Task: estimate the PET-MAD-S 1.6 (machine-learned potential) result for LaAl3S6 [R3] (remark: doubtful: the cell and its end members may not have kept one structure).
Answer: ΔE_mix vs. R-3c La2S3 and R-3c Al2S3 78.85 meV/atom

Task: estimate the PET-MAD-S 1.6 (machine-learned potential) result for Al1 La1 S3 [R-3c] (remark: doubtful: the cell and its end members may not have kept one structure).
Answer: ΔE_mix vs. R-3c La2S3 and R-3c Al2S3 -5.171 meV/atom